First-principles data

[DFT-PBEsol] scandium cobalt phosphide (Sc₂Co₁₂P₇) [P-6], neutral scandium vacancy (12-fold site), 42-site supercell: average outward displacement of the defect's nearest neighbors = -0.021 Å, largest atomic shift in the host crystal = 0.059 Å